Co3Ge (space group Fm-3m, No. 225) by r2SCAN => ε2 at 0.5 eV excluding the intraband (Drude) term 6.6, ε2 at 0.75 eV excluding the intraband (Drude) term 7.6, ε2 at 1 eV excluding the intraband (Drude) term 12, ε2 at 1.25 eV excluding the intraband (Drude) term 6.4, ε2 at 1.5 eV excluding the intraband (Drude) term 16, ε2 at 2 eV excluding the intraband (Drude) term 30
Sc5Ir6In (space group Immm, No. 71), 193Ir Mössbauer spectrum by r2SCAN => site-averaged isomer shift δIS (rel. to Ir metal) 0.54 mm/s